[r²SCAN] Ni2IrZn3 (space group P-3m1): states at Fermi level with spin-orbit coupling = 0.22 per eV per atom, cohesive energy with spin-orbit coupling = 3.56 eV/atom